| Crystal | Symmetry | Functional | Smallest vertical gap relative to the band gap Eg, both from DD-r2SCANH [eV] |
|---|---|---|---|
| Li2MgO2 | No. 164 | DD-r2SCANH | 0.00 |
| Pb2GaSbO6 | No. 146 | DD-r2SCANH with spin-orbit coupling | 0.67 |